With r2SCAN ΔSCF on r2SCAN+rVV10 geometries, we obtain for a surface Co atom (bonded to 9 Co, and to Ta of the adsorbate; 0.2 Å below the adsorbate-free surface's top heavy atom) beside the adsorbed product of the step TaCl5 → TaCl4* + Cl* on clean Co(0001) surface (coverage 1.19 × 10¹⁴ cm⁻²) (remark: its lab check passed, but had no case like this; its calibration, in a metal, may not carry over; the product may have lower forms; about the mean of a spin-split line) a Co 2p3/2 BE (vs. EF, one-point calibration to experiment) of 778.71 eV.